First-principles data

formula & symmetry & functional & result \\
\hline
Zr2NiP & P21/m & r2SCAN & B$_{0}$ 162 GPa \\
SrAgZnAl$_{2}$ & Imm2 & r2SCAN & plasma frequency ω$_{p}$ 5.51 eV; root-mean-square Fermi velocity 7.45 ×10⁵ m/s; product of resistivity and mean free path 12.7 ×10⁻¹⁶ Ω m²; lowest plasma frequency ω$_{p}$ 5.24 eV; Drude plasma energy (maximum over directions) 5.69 eV; best-axis ρλ 12.1 ×10⁻¹⁶ Ω m² \\
WPd$_{12}$Sn$_{3}$ & P4/mmm & r2SCAN & smallest palladium–palladium separation d$_{min}$ 2.73 angstrom; d$_{NN}$(W–Pd) 2.73 angstrom; d$_{NN}$(Pd–Sn) 2.78 angstrom \\
V$_{4}$C$_{2}$As & Pnma & r2SCAN & calculated band gap E$_{g}$ 0.00 eV \\
Am$_{2}$Zr$_{7}$O$_{16}$ & R-3 & r2SCAN & calculated E$_{g}$^dir 0.31 eV; calculated E$_{g}$^SOC 0.05 eV \\
Ca$_{2}$Rh$_{3}$PdGe$_{4}$ & P-4m2 & r2SCAN & ε$_{2}$ at 0.5 eV excluding the intraband (Drude) term 100; ε$_{2}$ at 0.75 eV excluding the intraband (Drude) term 64; ε$_{2}$ at 1 eV excluding the intraband (Drude) term 37; ε$_{2}$ at 1.25 eV excluding the intraband (Drude) term 36; ε$_{2}$ at 1.5 eV excluding the intraband (Drude) term 21; ε$_{2}$ at 2 eV excluding the intraband (Drude) term 8.2 \\
K$_{2}$MoI$_{4}$Cl$_{2}$ & C2/m & r2SCAN+U+rVV10 & formation energy from the elements -1.14 eV per atom \\
BaCa$_{2}$SbAs & P4mm & r2SCAN+rVV10 & mean Bader effective charge Q$_{B}$ of Ba 1.37 e; mean Bader effective charge Q$_{B}$ of Ca 1.38 e; mean Bader effective charge Q$_{B}$ of Sb -2.06 e; mean Bader effective charge Q$_{B}$ of As -2.07 e \\
FrAuCl$_{4}$ & C2/c & r2SCAN+rVV10 & hole effective mass at 10° from the normal to the bc plane 1.3 m_0; hole effective mass along [010] 8.5 m_0; m$_{h}$* (10° from c) 8.6 m_0 \\
La3YSn2 & Ibam & r2SCAN & Y-site μ$_{spin}$ magnitude (incl. SOC) 0.50 μ_B; net μ$_{spin}$ (SOC) 3.68 μB per formula unit \\
LiYbW$_{2}$O$_{8}$ & P2/c & r2SCAN & elastic constant C$_{44}$ 33.1 GPa; elastic constant C$_{55}$ 47.2 GPa; elastic constant C$_{66}$ 59.9 GPa; elastic constant C$_{15}$ -9.4 GPa; elastic constant C$_{25}$ 22.1 GPa; elastic constant C$_{35}$ -4.5 GPa \\
La2FeInO6 & P21/c & r2SCAN+U shifted to the HSE06 gap & lowest photon energy with direct absorption coefficient α$_{dir}$ ≥ 1 μm⁻¹ 3.87 eV; calculated absorption onset relative to the band gap 0.36 eV; lowest photon energy with direct absorption coefficient α$_{dir}$ ≥ 10 μm⁻¹ 4.52 eV; direct absorption coefficient at 589 nm 0.00 per μm; η$_{max}$ of an ideal 0.5 μm thick solar cell (direct transitions only) 0.2 % \\
Ag$_{2}$TiF$_{6}$ (silver hexafluorotitanate) & P4$_{2}$/mnm & r2SCAN & crystal density 4.51 g/cm3 \\
FeCoCuGe$_{2}$ & Pmma & r2SCAN & cell volume per atom 13.2 Å³/atom \\
YCo$_{3}$Cu$_{2}$ & P6/mmm & r2SCAN & log-log slope of magnetic moment versus volume 0.75; bulk modulus −V(∂P/∂V) 127 GPa \\
Pd$_{5}$Pt$_{5}$Cu$_{2}$ & C2/m & r2SCAN & electronic density of states N(E$_{F}$) with SO coupling 1.24 per eV per atom \\
vacancy-ordered double perovskite potassium hexabromostannate & Fm-3m & r2SCAN+rVV10 & electron effective mass 0.33 m_0 \\
NaCaBe$_{2}$(BO$_{3}$)$_{2}$F & Cc & r2SCAN shifted to the HSE06 gap & c-axis refractive index at 589 nm 1.56; refractive index n along [100] at λ = 589 nm 1.61; index of refraction along b at a wavelength of 589 nm 1.61 \\
La$_{2}$MgIr$_{3}$Al$_{4}$ & P-4m2 & r2SCAN & formation energy from the elements -0.75 eV per atom \\
Cu9Ag & Cmmm & r2SCAN & density of states at the Fermi level 0.28 per eV per atom \\
Ba$_{3}$SrRu$_{2}$O$_{9}$ & C2/c & r2SCAN & elastic constant C$_{46}$ 6.7 GPa \\
Pd$_{8}$CuAs$_{2}$ & Cm & r2SCAN & As quadrupolar coupling constant C$_{Q}$ (absolute value) 30.3 MHz; highest-frequency As NQR line 17.1 MHz \\
AmTiO3Cl & C2/m & r2SCAN & Cl quadrupolar coupling constant C$_{Q}$ (absolute value) 5.37 MHz; highest-frequency Cl NQR line 2.78 MHz \\
antiperovskite Mn$_{3}$InN & Pm-3m & r2SCAN & bare intraband plasma frequency ħω_p 4.35 eV; lowest plasmon energy 14.18 eV; absorptance averaged over the solar spectrum in the opaque limit 48 %; visible transmittance T$_{vis}$ at a film thickness of 10 nm 34 %; mean ε2 over 800–2500 nm (interband only, no Drude term) 19 \\